We ran DFT (LDA) on LaYGe3 (space group #63) and found that its density of electronic states g(E) within roughly 0.2 eV on either side of the Fermi level is 0.546 states/eV per atom. When a (110) slab of Sc3CoIn2 (space group #123) (film thickness 4.5 Å) is calculated with vdW-DF2, the density of electronic states g(E) within roughly 0.2 eV on either side of the Fermi level is 0.884 states/eV per atom and the largest local spin magnetic moment μ_spin is 0.004 μB. When the (10-10) surface of Ga3Bi (space group P63/mmc) (17.1 Å film) is calculated with OFR2 (remark: doubtful), the density of electronic states g(E) within roughly 0.2 eV on either side of the Fermi level is 0.361 states/eV per atom. We ran DFT (r2SCAN) on a (010) film of TaW3 (film thickness ~9 Å, {110}-oriented with respect to the parent cubic axes) and found that its density of electronic states g(E) within roughly 0.2 eV on either side of the Fermi level is 0.636 states/eV per atom.